Calculated properties

ZnMn2GaO6 (P1), at 300 K by r2SCAN+U → median free path ℓ of the phonons that carry heat 57 nm, v_median of heat-carrying phonons 3.8 km s⁻¹, median phonon lifetime (heat-carrying modes) 13 ps
lithium iron(III) oxide (LiFeO2) (Pna2_1, no. 33), at 300 K by r2SCAN+U → median free path ℓ of the phonons that carry heat 83 nm, v_median of heat-carrying phonons 3.2 km s⁻¹, median phonon lifetime (heat-carrying modes) 24 ps
Ti3VN4 (Pm-3m, no. 221), at 600 K by r2SCAN → median free path ℓ of the phonons that carry heat 95 nm, v_median of heat-carrying phonons 5.3 km s⁻¹, median phonon lifetime (heat-carrying modes) 15 ps
MgZrPt2Sb2 (I-42d, no. 122), at 300 K by r2SCAN → median free path ℓ of the phonons that carry heat 82 nm, v_median of heat-carrying phonons 2.2 km s⁻¹, median phonon lifetime (heat-carrying modes) 32 ps